Simulation summary

AlN (amorphous), reaction Al-N + NH3 → Al-NH2 + H-N of one molecule with one Al-N bond, at one 1.86 Å bond picked for a low product, with the attacked Al bonded to 4 N, and the leaving N to 4 Al at angles of 94°, 101° and 139° to the bond, with the molecule beside it, before it reacts / r2SCAN+rVV10 (remark: a learned potential made the glass; other bonds change too) / d(Al–N) between the attacked and leaving atoms: 1.85 angstrom / r(Al_attacked–N_molecule): 2.54 angstrom / internuclear distance r from the transferred H to the N of the attacking molecule: 1.06 angstrom / distance between the leaving N and the transferred H: 1.72 angstrom
the gas-phase dissociative electron attachment e⁻ + GaH2(OEt) → GaH(OEt)⁻ + H / PBE0-D3(BJ)//ωB97X-D3(BJ) (remark: not checked against measurements) / thermochemical threshold at 0 K: 1.75 eV